Simulation summary

r²SCAN+rVV10 gives HBr adsorbed on Ru(0001) precovered with 1 ML H in fcc hollows (undissociated, 0.99 molecules/nm²) a shortest nonbonded distance from adsorbate H to surface Ru of 2.69 Å and a largest change in Br-H bond length on adsorption of 0.014 Å.